Computed values

- MnAuAg intermetallic [#107], (110)-oriented surface, 11.8 Å slab: LDA work function Φ 4.77 eV